First-principles data

Task: estimate the HSE06 hybrid DFT result for Na₂BeTiO₄ (I4̄).
Answer: theoretical least direct gap 6.40 eV

Task: estimate the r2SCAN, Reuss's bound at 300 K result for BaSr (Pm3̄m).
Answer: Reuss bulk modulus at 300 K by r2SCAN 9 GPa

Q: What does PBEsol with the coupling to phonons give for Ba₃Pd₂ (R3m)?
A: The Sommerfeld coefficient γ is 4.65 mJ/(mol K²).

Q: What does vdW-DF-cx give for Li4PdPt3H4 (P4/mmm)?
A: The magnetic moment is 0.00 μB/atom.

Q: What does HSE06 hybrid DFT give for TlCrSe₂ (P3̄m1)?
A: The theoretical least direct gap is 1.68 eV.

Q: What does phonons alone in PBEsol, at 300 K give for CaNiGeH (P4/nmm)?
A: The mean free path of electrons at 300 K is 7.5 nm.

Q: What does r2SCAN+rVV10 give for BaAlGeH (P3m1)?
A: The density is 4.65 g/cm³, the energy above competing phases is -94 meV/atom and the cohesive energy is 3.75 eV/atom.

Q: What does r2SCAN meta-GGA give for lead bromochloride (Pmn2₁)?
A: The theoretical band gap is 3.30 eV.